First-principles data

At the transition-state theory on optB88-vdW//r2SCAN+rVV10 (no better than guessing on published processes) level, the initial uptake of MoCl5 after the inhibitor butyltrihydroxysilane (100 Pa; a full layer wherever it stays) on bare TiN(100) versus amorphous SiO2 with 4.1 OH per nm² (precursor at 10 Pa) (remark: r2SCAN+rVV10 missed its lab check on sticking probabilities; first steps on ideal surfaces, not a film's selectivity; one patch of a glass that a learned potential made; the slab has a lower form; this approach missed its lab check on selectivity; uptake on SiO2 is rough; uptake on TiN(100) is rough) shows an orders of magnitude in uptake-rate ratio, TiN(100) over SiO2, at 250 °C of -49.3 and an orders of magnitude in uptake-rate ratio, TiN(100) over SiO2, at 400 °C of -38.7.